Simulation summary

Compound  System  Method  Result
the second intermediate in the aqueous oxidation of the Ga-N bond of GaCl2(H2O)-NH2 (a cluster model of GaN) by Br2  3 further explicit waters, etchant at 1 mol/L, multistep oxidation; at this point: with the bond whole and no new group other than water on the metal after the oxidant has split  B3LYP-D4/C-PCM  Ga–N_LG distance (LG: leaving group) 2.130 Å
GaCl$_{2}$(H$_{2}$O)-NHGa(OH)$_{2}$(H$_{2}$O) cluster model of GaN at the intermediate of its aqueous Ga-N bond cleavage by HF with H$_{3}$O⁺  3 further explicit waters, etchant at 1 mol/L, its parts already together, a path on which the metal first binds the new group; at this point: with the bond whole and a new group other than water on the metal  B3LYP-D4/C-PCM  Ga–N_LG distance (LG: leaving group) 1.953 Å; Ga–F distance to the incoming group 1.853 Å; angle subtended at the central atom by the added group and the leaving group 104 °